Calculated properties

a monoclinic BiLaCaSrO6(11-2) slab (space group No. 7) was studied in r²SCAN (remark: may be polar), where its surface energy σ equals 1.16 J m-2.